Calculated properties

Formula  System  Theory  Remark  Thermodynamic transition level ε(+4/+3) relative to the 4H-SiC valence band maximum [eV]
an O vacancy with added 2 H near the interface of SiO2 on the polar faces of 4H-SiC  3.1 Å into the amorphous SiO2 from interface 1, the Si face, (0001), of 4H-SiC against SiO2  HISS  one site in one model; a metastable level in HSE06; the passivant doesn't stay bonded at the defect; the same calculation in HSE06 missed its lab check  0.47